First-principles data

tetragonal scandium titanium bismuth antimonide (Sc₂Ti₂BiSb) (space group No. 107) by r2SCAN + spin-orbit coupling → magnetic anisotropy constant K 0.16 MJ/m³, E_MCA 0.067 meV per magnetic atom
rhombohedral Ge₄As₂Te₇ (space group No. 166), mobile holes (h⁺) by r2SCAN + spin-orbit coupling (remark: The undoped crystal's own electrons and holes change the coefficient by 10 μV/K or more up to 10¹⁸ per cm³ at 300 K, up to 10¹⁹ at 600 K and up to 10²⁰ at 900 K, and the second set's often at heavier doping and lower temperature too. Those values hang on the gap, and on giving electrons and holes the same relaxation time. r2SCAN can close a real gap) → thermoelectric power (TEP) at 900 K with doping of 1e+18 per cubic centimetre 63 uV/K, thermoelectric power (TEP) at 900 K with doping of 1e+19 per cubic centimetre 79 uV/K, thermoelectric power (TEP) at 900 K with doping of 1e+20 per cubic centimetre 164 uV/K